La<sub>2</sub>Te<sub>5</sub> (lanthanum telluride) (Cmcm, #63); r²SCAN+D4; K<sub>0</sub>: 44 GPa
MgV4O10 (P-1); r²SCAN+U; K<sub>0</sub>: 73 GPa
B2 RuGa (Pm-3m); r²SCAN+rVV10; K<sub>0</sub>: 234 GPa
Tb<sub>2</sub>Zn<sub>2</sub>Ga<sub>3</sub> intermetallic (Cmcm, #63); r²SCAN; K<sub>0</sub>: 83 GPa
K3Zn2O4 (C2/c); r²SCAN; K<sub>0</sub>: 45 GPa
gamma-Ni<sub>2</sub>SiO<sub>4</sub>; r²SCAN+U; K<sub>0</sub>: 224 GPa [expt.: bulk modulus 233 GPa (ringwoodite (spinel), anhydrous, from compression, K' fixed at 4.8)]
SrAg<sub>11</sub> intermetallic (I4<sub>1</sub>/amd, #141); r²SCAN; K<sub>0</sub>: 82 GPa
rocksalt DyP; PBEsol; K<sub>0</sub>: 94 GPa
NiIrCl<sub>6</sub> (nickel iridium chloride) (C2, #5); r²SCAN+rVV10; K<sub>0</sub>: 27 GPa
chalcopyrite LiInTe<sub>2</sub> (I-42d, #122); r²SCAN; K<sub>0</sub>: 26 GPa
Ca<sub>2</sub>CuGa<sub>3</sub> intermetallic (Cm, #8); r²SCAN; K<sub>0</sub>: 60 GPa
CaLaGa intermetallic (P6<sub>3</sub>/mmc, #194); r²SCAN+rVV10; K<sub>0</sub>: 44 GPa